Simulation summary

r²SCAN+rVV10 predicts that the reaction CoCp(CO)2 → Co(C5H5)(CO)* + CO (CoCp(CO)2 = dicarbonyl(cyclopentadienyl)cobalt) at a full inhibitor layer of bis(dimethylamino)dimethylsilane (bound by SiMe2(NMe2)2 + H* → SiC4H12N* + C2H7N; 2.1 per nm²) on amorphous SiO₂ with 4.1×10¹⁴ OH/cm² (in-plane cell area 1.45 nm²) (remark: not checked against measurements; its electronic state is in doubt; one patch of a glass that a learned potential made; the slab has a lower form) has a transition-state energy (relative to the separated reactants) of 1.57 eV, an activation barrier (from the adsorbed state) of 2.23 eV and a shift of the transition-state energy by the inhibitor (inhibited less uninhibited surface, each at its best site) of 0.31 eV.

transition-state theory on r²SCAN+rVV10 predicts that the reaction O-H* + Hf(NMe2)4 → O-Hf(NMe2)3* + HNMe2 (Hf(NMe2)4 = tetrakis(dimethylamido)hafnium) at a full inhibitor layer of phenylphosphonic acid (bound by PhPO3H2 + OH* → PC6H5O3* + H* + H2O; 3.3 per nm²) on amorphous HfO₂ with 6.7×10¹⁴ OH/cm² (10 Pa gas pressure, 1.19 nm² cell) (remark: not checked against measurements; a lower path may exist; a surface atom is drawn up, over an unknown barrier; one patch of a glass that a learned potential made; with estimated vibrations) has a log10 of the net rate per site in s⁻¹, ignoring competing reactions (150 °C) of -25.5, a log10 of the net rate per site in s⁻¹, ignoring competing reactions (250 °C) of -21.7 and a log10 of the net rate per site in s⁻¹, ignoring competing reactions (350 °C) of -19.0.

RPBE//r²SCAN+rVV10 gives the reaction Hf(MeCp)2Me2 → C14H19Hf* + H* (by C-H scission, on the surface's metal atoms; Hf(MeCp)2Me2 = dimethylbis(methylcyclopentadienyl)hafnium) on bare TiN(100) slab (in-plane cell area 1.78 nm²) (remark: not checked against measurements; other bonds change too) a reaction energy (from the separated reactants to the adsorbed products, with the surface annealed) of 1.22 eV.

transition-state theory on r²SCAN+rVV10 gives the reaction HfCp(NMe2)3 → Hf(C5H5)(NMe2)2* + NMe2* (HfCp(NMe2)3 = (cyclopentadienyl)tris(dimethylamido)hafnium) at a full inhibitor layer of thiophene (bound by thiophene → C4H3S* + ½ H2; 4.7 per nm²), less one molecule per cell, on bare Cu(111) slab (10 Pa gas pressure, 1.48 nm² cell) (remark: not checked against measurements; a surface atom is drawn up, over an unknown barrier; an unconfirmed saddle; the inhibitors move aside, over an unknown barrier; the product can fall back, so it assumes a further step that takes 1 s; with estimated vibrations) a log10 of the net rate per site in s⁻¹, ignoring competing reactions (150 °C) of -30.3, a log10 of the net rate per site in s⁻¹, ignoring competing reactions (250 °C) of -27.8 and a log10 of the net rate per site in s⁻¹, ignoring competing reactions (350 °C) of -26.1.

transition-state theory on r²SCAN+rVV10 gives RuO4 adsorbed on a full inhibitor layer of octylphosphonic acid (bound by OctPO3H2 → PC8H18O3* + ½ H2; 5.7 per nm²) on bare Ru(0001) (1.57 nm² cell) (remark: not checked against measurements; with estimated vibrations) a Arrhenius activation energy of molecular desorption (250 °C) of 0.83 eV, a log10 of the prefactor of molecular desorption in s⁻¹ (250 °C) of 15.4, a log10 of the rate constant of molecular desorption in s⁻¹ (150 °C) of 5.5, a log10 of the rate constant of molecular desorption in s⁻¹ (250 °C) of 7.4 and a log10 of the rate constant of molecular desorption in s⁻¹ (350 °C) of 8.7.

transition-state theory on rev-vdW-DF2//r²SCAN+rVV10 predicts that the reaction Hf(NEtMe)4 → Hf(NEtMe)3* + NEtMe* (Hf(NEtMe)4 = tetrakis(ethylmethylamido)hafnium) at a full inhibitor layer of butanethiol (bound by BuSH → C4H9S* + ½ H2; 6.1 per nm²), less one molecule per cell, on bare W(110) slab (10 Pa gas pressure, 1.48 nm² cell) (remark: not checked against measurements; from a constrained structure, not a true saddle; the reference layer relaxed to a lower form; with estimated vibrations) has a log10 of the rate constant of the reaction from the adsorbed state in s⁻¹ (250 °C) of -61.5.

transition-state theory on rev-vdW-DF2//r²SCAN+rVV10 predicts that the reaction O-[C6H11]* + MoCl5 → O-MoCl4* + [C6H11]Cl at a full inhibitor layer of 3-hexyne (bound by hexyne + H* → C6H11*; 2.7 per nm²), less one molecule per cell, on a-WO₃ with 4.1 OH/nm² (W native oxide model) (10 Pa gas pressure, 1.46 nm² cell) (remark: not checked against measurements; a higher saddle may lie on the way; from a constrained structure, not a true saddle; may be too low, as electrons probably enter the slab's coarsely sampled conduction band; one patch of a glass that a learned potential made; with estimated vibrations) has a log10 of the rate constant of the reaction from the adsorbed state in s⁻¹ (400 °C) of -10.1.

transition-state theory on optB88-vdW//r²SCAN+rVV10 gives the reaction Si-H* + MoF6 → Si-F* + MoHF5 on 4H-SiC(0001):H (one Si–H bond per topmost Si) (10 Pa gas pressure, 0.98 nm² cell) (remark: r2SCAN+rVV10 missed its lab check on sticking probabilities; an electron probably moves on adsorption; on the hexagonally stacked one of this polytype's two terraces) a Arrhenius activation energy of the reaction from the adsorbed state (250 °C) of 1.34 eV and a log10 of the rate constant of the reaction from the adsorbed state in s⁻¹ (250 °C) of -1.8.

transition-state theory on rev-vdW-DF2//r²SCAN+rVV10 gives H2O adsorbed on a full inhibitor layer of 1,2,4-triazole (bound by triazole + NH2* → C2H2N3* + NH3; 3.4 per nm²) on amorphous Si3N4 with 4.3 NH2 and 4.3 NH per nm² (1.16 nm² cell) (remark: r2SCAN+rVV10 missed its lab check on layers' densities and losses; one patch of a glass that a learned potential made; the slab has a lower form) a Arrhenius activation energy of molecular desorption (250 °C) of 0.60 eV, a log10 of the rate constant of molecular desorption in s⁻¹ (150 °C) of 9.4, a log10 of the rate constant of molecular desorption in s⁻¹ (250 °C) of 10.8, a log10 of the rate constant of molecular desorption in s⁻¹ (350 °C) of 11.7 and a log10 of the rate constant of molecular desorption in s⁻¹ (450 °C) of 12.3.